Simulation summary

formula  system  method  remark  log10 of the ratio of the uptake rate on W(110) to that on SiOCH at 150 °C  log10 of the ratio of the uptake rate on W(110) to that on SiOCH at 250 °C  log10 of the ratio of the uptake rate on W(110) to that on SiOCH at 350 °C
bare W(110) surface versus a methylated amorphous SiO2 surface used to model SiOCH, with 2.8 Si-CH3 and 1.4 OH per nm²  initial uptake of tetrakis(dimethylamido)hafnium after the inhibitor 3-hexyne (100 Pa; a layer with a one-molecule gap in each cell wherever it stays), gas-phase precursor at a pressure of 10 Pa  transition-state theory on rev-vdW-DF2//r²SCAN+rVV10 (no better than guessing on published processes)  this method missed its lab check on sticking probabilities; first steps on ideal surfaces, not a film's selectivity; one patch of a glass that a learned potential made; the slab may have a lower form; this approach missed its lab check on selectivity; uptake on SiOCH may be too high; uptake on W(110) is rough  -10.4  -10.5  -10.5